Calculated properties

K3Ag3As2 in R-3m; r²SCAN+rVV10; energy of formation: -0.42 eV per atom
cubic N2H8TiCl6 in Fm-3m, No. 225; r²SCAN+rVV10; net moment: 0.00 μB per atom